First-principles data

| crystal | system | functional | remark | Ru-F distance in the transition state (breaking bond) [Å] | magnitude of the transition state's imaginary frequency (rigid slab) [cm-1] | net Bader charge on the adsorbate in the transition state [e] | zero-point correction to the forward barrier [eV] |
|---|---|---|---|---|---|---|---|
| RuF₅(a) → RuF₄(a) + F(a) on Al-terminated RuAl(100) predosed to a coverage of 22.3 Ru atoms/nm² | periodic surface cell of 1.07 square nanometres | rev-vdW-DF2 | the layer has a lower arrangement that the search missed; counts from the reactant's rearranged layer; the layer is metastable; further bonds break past the saddle | 2.32 | 111 | -1.62 | -0.04 |